Within r2SCAN, the point defect C_N in c-boron nitride is found to have a donor level (+/0) above Ev of -0.09 eV and an acceptor level (0/−) above Ev of 0.59 eV.